Simulation summary

## interstitial N at the coincidence interface of Al3Sc(111) with two sheets of graphene, most stable site, one solute atom per 0.87 nm², matched at 3:16 surface cells, rotated by 30°, graphene strained by 1.8% and 1.8%
r2SCAN+rVV10 results
remark: an idealized interface, with no sites tried inside the graphene
smallest N-Al spacing around the N solute: 2.00 angstrom
smallest N-Sc spacing around the N solute: 2.12 angstrom
net Bader charge of the N solute: -2.64 e
Hirshfeld spin moment of the N solute: 0.00 Bohr magnetons
N solute Voronoi volume: 9.1 Å^3

## N interstitial located at the Sigma 9 (221)[11̄0] symmetric tilt boundary in RuAl of CsCl type, preferred segregation site, areal solute density 1/0.80 nm⁻²
DFT-r2SCAN results
smallest N-Al spacing around the N solute: 1.92 angstrom
smallest N-Ru spacing around the N solute: 2.00 angstrom
net Bader charge of the N solute: -1.61 e
N solute Voronoi volume: 10.0 Å^3